Simulation summary

* layered hexagonal (held flat) AlN with Zn on 6.25% of the cation sites and compensating vacancies on 2.08% of the N sites, stress-free, one quasi-random Al45Zn3N47 cell: PBEsol (remark: not checked against measurements) a lattice parameter 3.316 Å, unit-cell parameter c 4.164 Å
* electron-induced heterolytic cleavage GeF2Br → GeFBr⁺ + F⁻ in the gas phase: B2GP-PLYP-D3(BJ)//ωB97X-D3(BJ) (remark: not checked against measurements) thermochemical threshold at 0 K 10.08 eV
* glassy InGaZnO4, In atom (neighbours O at 2.10, 2.11, 2.24 and 2.42 Å; nearest metal Zn at 2.99 Å; 2.18 Å from the defect) with the most spin in its sphere at an O vacancy (charge +1; the missing O was bonded to 2 In, 1 Ga and 1 Zn; nearest metals Zn at 2.2 Å, In at 2.2 Å, In at 2.4 Å, Ga at 2.8 Å and Zn at 3.2 Å): r2SCAN (remark: a learned potential made the glass; it may ionize in a larger cell; this form is never the stable one in HSE06) s-orbital spin population in the atom's PAW sphere 0.103 electrons, p-projected spin density integrated over the atomic PAW sphere 0.053 electrons, spin-up minus spin-down d occupation in the atom's PAW sphere 0.007 electrons
* the reaction Ir(cod)* + O* → Ir(cyclo[CCH2CH2CHCHCH2CH2CH])* + OH* on Ir(111), cod: 1,5-cyclooctadiene: RPBE//rev-vdW-DF2 (remark: this method puts whole depositions too far uphill) reaction energy with each species adsorbed separately 0.51 eV
* O-vacancy defect in a-In-Ga-Zn-O of metal composition In:Ga:Zn = 2:1:3 (atomic), 162-atom sample no. 2: HSE06 (relaxed in HSE06) + transition-state theory with r2SCAN prefactors (remark: a learned potential made the glass; not checked against measurements; the highest saddle's energy is only estimated; corrected for the glass's own relaxation) log D (base 10, D in cm²/s) for the +2 charge state at 100 °C -12.0, log D (base 10, D in cm²/s) for the +2 charge state at 200 °C -9.6, log D (base 10, D in cm²/s) for the +2 charge state at 300 °C -8.0, log D (base 10, D in cm²/s) for the +2 charge state at 400 °C -6.9
* Hf0.5Zr0.5O2:Ti (Pca2₁, Ti on 6.25% of cation sites), (001) film at -1% biaxial strain, one quasi-random Hf15Zr15Ti2O64 cell: r2SCAN+rVV10 CN_eff(O) 3.4, mean bond distance of O to its bonded neighbours 2.119 Å
* beta-Si3N4, Si vacancy, charge 0, spin 1, about Cs symmetry, nucleus: Si with 4 N at 1.71 to 1.74 Å, 1.71 Å from the atom with the most spin, mean of 2 alike: DD-PBE0 on HSE06 geometries net unpaired spin inside the atomic Voronoi polyhedron 0.006 electrons
* bare TiN(100) versus amorphous SiO2 with 4.1 OH per nm², initial uptake of (1-ethyl-1,4-cyclohexadiene)(ethylbenzene)ruthenium after the inhibitor acetylacetone (enol) (100 Pa; a layer with a one-molecule gap in each cell wherever it stays), precursor at 10 Pa: transition-state theory on rev-vdW-DF2//r2SCAN+rVV10 (no better than guessing on published processes) (remark: this method missed its lab check on sticking probabilities; first steps on ideal surfaces, not a film's selectivity; one patch of a glass that a learned potential made; the limits are for a further step that takes 1 s or no time; the reference surface relaxed to a lower form; the slab has a lower form; this approach missed its lab check on selectivity; uptake on SiO2 is rough; uptake on TiN(100) is rough) lower bound on log₁₀(r_TiN(100)/r_SiO2) at 150 °C -27.7, lower bound on log₁₀(r_TiN(100)/r_SiO2) at 250 °C -22.4, lower bound on log₁₀(r_TiN(100)/r_SiO2) at 350 °C -18.7, upper limit of lg(R_TiN(100)/R_SiO2) at T = 150 °C -21.6, upper limit of lg(R_TiN(100)/R_SiO2) at T = 250 °C -14.6, upper limit of lg(R_TiN(100)/R_SiO2) at T = 350 °C -11.5
* C54 TiSi2 with Zn substituted on Ti sites at the (011) twin boundary, substituting on the most open Ti site, one solute atom per 1.13 nm², with a the shortest axis and c the longest: r2SCAN (remark: not checked against measurements) energy change on moving the solute from a substitutional site in bulk TiSi2 to the segregation site -0.64 eV
* hydroxylated monoclinic ZrO2(-111), with 4.5 bridging OH per nm², reaction O-H* + Si(nPr)(OMe)3 → O-Si(nPr)(OMe)2* + MeOH (Si(nPr)(OMe)3 = trimethoxy(propyl)silane), 1.33 nm² cell: ωB97M-V//r2SCAN+rVV10 (remark: not checked against measurements) reaction energy with the products still adsorbed, referenced to the separated reactants -2.06 eV, E(separated products) − E(separated reactants) -1.19 eV, product desorption energy 0.87 eV
* CoSi2 (Fm-3m), free-standing (100) slab, 3.1 nm thick,, 23 atomic layers, both faces Si-terminated, 300 K, current along [011]: PBEsol on rescaled r2SCAN geometries (remark: not checked against measurements) ballistic conductance divided by width (Gb/W) 31.6 G₀/nm, ballistic conductance per unit cross-sectional area 0.791 ×10¹⁵ S/m², ballistic conductance per unit area relative to bulk 0.984, σ/σ_bulk (same constant τ) 0.872
* amorphous indium gallium zinc oxide with an atomic ratio of In:Ga:Zn = 1:1:4, O atom (bonded to 2 Ga and 2 Zn; 3.02 Å from the defect) at an O vacancy holding one H (charge +1; as H on metal; the missing O was bonded to 1 In, 1 Ga and 2 Zn; nearest metals Ga at 1.9 Å, Zn at 2.0 Å, In at 2.5 Å, Zn at 2.6 Å and Zn at 3.3 Å): r2SCAN (remark: such values missed their lab check; a learned potential made the glass) C_Q (e²qQ/h) of ¹⁷O -2.17 MHz, quadrupolar asymmetry parameter ηQ 0.67
* α-cristobalite SiO2(101) surface with 4.9 single silanol groups per nm², O atom (in C2H7O3Si; bonded to H and Si; accepting an H bond from O, donating an H bond to O) of the adsorbed product of the step O-Si(nPr)(OMe)2* + H2O → O-Si(OH)(OMe)2* + C3H8 (earlier: Si(nPr)(OMe)3 binds at O-H and loses OMe as MeOH), coverage 0.61 per nm²: r2SCAN on r2SCAN+rVV10 geometries (remark: the product may have lower forms) ground-state Bader charge of O -1.49 e, Bader charge of O with the core hole (hole charge included) -0.91 e, adsorbate's uptake of Bader electrons in response to core ionisation (overstates the charge transfer) 0.15
* amorphous In-Ga-O with In:Ga = 1:1, O atom (neighbours Ga at 1.87 Å (which has 3 O), Ga at 1.94 Å (5 O), In at 2.27 Å (5 O); 3.38 Å from the defect) at an O vacancy (charge +1; the missing O was bonded to 1 In and 2 Ga; nearest metals Ga at 1.9 Å, Ga at 2.0 Å, In at 2.5 Å, In at 2.9 Å and Ga at 3.2 Å): LAK on r2SCAN geometries (remark: not checked against measurements; a learned potential made the glass; it may ionize in a larger cell; this form is never the stable one in HSE06) ¹⁷O isotropic hyperfine coupling constant -40.3 MHz, ¹⁷O hyperfine coupling Axx (smallest-magnitude principal value) -28.6 MHz, ¹⁷O HFC tensor principal value of intermediate magnitude -29.1 MHz, principal ¹⁷O HFCC (largest in magnitude) -63.3 MHz
* amorphous indium gallium zinc oxide with an atomic ratio of In:Ga:Zn = 2:1:2, Ga atom (bonded to 4 O; to 5 O without the defect; 3.93 Å from the defect) at an O vacancy (charge 0; the missing O was bonded to 1 In and 2 Ga; nearest metals Ga at 1.2 Å, In at 1.9 Å, Ga at 2.1 Å, Ga at 3.3 Å and Zn at 3.4 Å): LAK on r2SCAN geometries (remark: such values missed their lab check; a learned potential made the glass; it may ionize in a larger cell) C_Q (e²qQ/h) of ⁷¹Ga 22.4 MHz
* Mo(110), with half a layer of O in threefold hollows (2×1), etch step HF(g) → F (on 2 Mo) + H (on 1 O) (HF splitting its H-F bond, starting over Mo and O), 1.12 nm² cell: RPBE//r2SCAN+rVV10 (remark: not checked against measurements) forward activation barrier starting from the adsorbed reactant 0.07 eV, transition-state energy relative to the separated reactants 0.06 eV, reverse reaction barrier 0.38 eV
* one Fe atom on a free-standing octahedral (1T) ZrS2 monolayer missing one S atom from its upper face, where it lands from above, in a periodic sheet of 47 atoms: r2SCAN+rVV10 E_HOMO vs. vacuum level on the side with the atom -5.25 eV, absolute LUMO level on the vacuum scale, atom side -5.12 eV
* YNb6Sn6 (P6/mmm), r2SCAN structure: HSE06 + Boltzmann transport with a constant mean free path (remark: not checked against measurements) relative resistivity change in a transverse magnetic field (orbital effect, averaged over three axes, B times mean free path of 100 T nm) 4.6 %, relative resistivity change in a transverse magnetic field (orbital effect, averaged over three axes, B times mean free path of 1000 T nm) 54 %, longitudinal orbital magnetoresistance Δρ/ρ at Bℓ = 100 T nm, averaged over three axes 2.0 %, longitudinal orbital magnetoresistance Δρ/ρ at Bℓ = 1000 T nm, averaged over three axes 19 %
* polar o-phase of ZrO2 (Pca2_1) with Ge substituting 6.25% of the cations and 3.12% of the O sites left vacant without charge compensation, stress-free, one quasi-random Zr30Ge2O62 cell, uniform polarization reversal with the polar and spacer layers swapping roles: PBEsol (remark: the same calculation in r2SCAN+rVV10 missed its lab check; real films switch at far lower fields) intrinsic Ec from the steepest slope of the path (forward) 7.7 MV/cm, intrinsic coercive field from the maximum slope of the switching path, backward 3.1 MV/cm
* InMe3 adsorbed on hydroxylated monoclinic HfO2(-111), with 2.3 terminal OH and 2.3 bridging OH per nm², coverage 0.76 per nm², intact: ωB97M-V//r2SCAN+rVV10 (remark: not checked against measurements) binding energy to the surface (negative if bound) -1.43 eV
* gaseous Bi(NH2)3, name: triamidobismuth: r2SCAN-D4//ωB97X-D3(BJ) (remark: not checked against measurements) vertical ionization energy 7.98 eV, first adiabatic ionization energy 7.83 eV
* aqueous reaction with reactants HF and SiH2(OH)(AsH2) and products SiH2F(OH) and AsH3, undissociated molecules at 1 mol/L in pure water, no explicit solvent: ωB97M-V/C-PCM//B3LYP-D4 (remark: checked against only a few measurements) free energy of reaction ΔGr (T = 25 °C) -118.5 kJ/mol
* wurtzite ZnO (P63mc), substitutional Fe on the Zn site, charge +1, 5 unpaired electrons, no free-carrier scattering, 1e20 defects/cm³, averaged over directions: r2SCAN + T-matrix and Boltzmann transport (remark: this method missed its lab check on dopants that give free carriers; the defect's scattering is probably a little low; leaves out scattering by the defect's spin or reorientation) κ_lat at 300 K with boundary scattering (L = 20 nm) 10.4 W/(m K), κ_lat at 300 K with boundary scattering (L = 100 nm) 20.5 W/(m K), κ_lat at 300 K with boundary scattering (L = 1000 nm) 33.6 W/(m K)
* reaction Cu(dmap)2* → Cu(CH3N(CH3)CH2C(CH3)O)(dmap)* + H* on Al-terminated θ-CuAl2(001) precovered with 1.6 dmap per nm², 1.83 nm² cell, dmap: 1-dimethylamino-2-propoxide: optB88-vdW//rev-vdW-DF2 (remark: the same calculation in rev-vdW-DF2 missed its lab check on clean surfaces' barriers; the layer rearranges into a higher form than its reference, and a lower one may exist; it binds differently on the clean surface) difference in gas-referenced transition-state energy between the covered and clean surfaces (covered − clean) 0.96 eV